Calculated properties

Within r2SCAN+rVV10, the reaction Ru(EtCp)2 → C14H17Ru* + H* (by C-H scission; Ru(EtCp)2 = bis(ethylcyclopentadienyl)ruthenium) at a full inhibitor layer of (dimethylamino)trimethylsilane (bound by SiMe3(NMe2) → SiC5H14N* + ½ H2; 2.0 per nm²), less one molecule per cell, on clean (0001) facet of Co (A = 1.47 nm² per cell) is found to have a partial charge of the reacting C atom at the transition state from Bader analysis of -0.28 e and a partial charge of the reacting H atom at the transition state from Bader analysis of -0.04 e.

Within r2SCAN+rVV10, the reaction SiH3* → SiH2* + H* (decomposition of an adsorbed fragment; the group's H moves to a surface C atom that is bonded to its site) at two bonded surface atoms (Si-SiH3 and bare C) on otherwise H-terminated 4H-SiC(11-20) (A = 1.07 nm² per surface cell) is found to have a QTAIM (Bader) charge of the reacting C atom at the transition state of -2.29 e, a QTAIM (Bader) charge of the reacting Si atom at the transition state of 1.53 e and a QTAIM (Bader) charge of the reacting H atom at the transition state of -0.28 e.

Within r2SCAN+rVV10, the reaction Hf(NMe2)4 → C8H23HfN4* + H* (by C-H scission; Hf(NMe2)4 = tetrakis(dimethylamido)hafnium) at a full inhibitor layer of (dimethylamino)dimethyl(octyl)silane (bound by SiMe2(nOct)(NMe2) → SiC12H28N* + ½ H2; 1.3 per nm²) on clean (111) facet of Cu (A = 1.48 nm² per cell) (remark: an unconfirmed saddle; the inhibitors move aside, over an unknown barrier) is found to have a partial charge of the reacting C atom at the transition state from Bader analysis of 0.57 e and a partial charge of the reacting H atom at the transition state from Bader analysis of -0.27 e.

Within r2SCAN+rVV10, the etch step (*O)3Si(CH3) + O(g) → (*O)3Si(CH2•) + OH(g) (O• taking H) on hydroxylated α-cristobalite SiO2(101) with 4.9 single silanols per nm² (surface area of 1.63 nm² per cell) is found to have a TS Bader partial charge on the reacting C atom of -0.81 e, a TS Bader partial charge on the reacting H atom of 0.17 e and a TS Bader partial charge on the reacting O atom of -0.24 e.

Within r2SCAN+rVV10, the reaction MoCp2H2 → C10H11Mo* + H* (by C-H scission; MoCp2H2 = bis(cyclopentadienyl)dihydridomolybdenum) at a full inhibitor layer of (dimethylamino)trimethylsilane (bound by SiMe3(NMe2) → SiC5H14N* + ½ H2; 2.0 per nm²) on clean (110) facet of W (A = 1.48 nm² per cell) (remark: other bonds change too; the inhibitors move aside, over an unknown barrier) is found to have a partial charge of the reacting C atom at the transition state from Bader analysis of -0.45 e and a partial charge of the reacting H atom at the transition state from Bader analysis of -0.08 e.

Within r2SCAN+rVV10, the reaction Me* + H* → CH4 (ligand's removal by adsorbed hydrogen; following CH4 → Me* + H*) on unpassivated Rh(111) surface (A = 0.99 nm² per surface cell) (remark: r2SCAN+rVV10's magnetism here may be an artefact; the reference surface isn't in its lowest form) is found to have a QTAIM (Bader) charge of the reacting C atom at the transition state of -0.16 e and a QTAIM (Bader) charge of the reacting H atom at the transition state of 0.02 e.

Within r2SCAN+rVV10, the reaction Ru(tmm)(CO)3 → C7H5O3Ru* + H* (by C-H scission; Ru(tmm)(CO)3 = tricarbonyl(trimethylenemethane)ruthenium) at a full inhibitor layer of acetic acid (bound by AcOH → C2H3O* + O* + ½ H2; 3.9 per nm²) on bare Mo(110) (1.54 nm² cell) (remark: an unconfirmed saddle; the inhibitors move aside, over an unknown barrier) is found to have a partial charge of the reacting C atom at the transition state from Bader analysis of -0.55 e and a partial charge of the reacting H atom at the transition state from Bader analysis of -0.14 e.

The reaction HfCp(NMe2)3 → C11H22HfN3* + H* (by C-H scission; HfCp(NMe2)3 = (cyclopentadienyl)tris(dimethylamido)hafnium) at a full inhibitor layer of pyridine (bound by pyridine → pyridine*; 2.5 per nm²), less one molecule per cell, on clean (0001) facet of Ru (A = 1.57 nm² per cell) was studied in r2SCAN+rVV10, where its partial charge of the reacting C atom at the transition state from Bader analysis equals -0.32 e and its partial charge of the reacting H atom at the transition state from Bader analysis equals -0.02 e.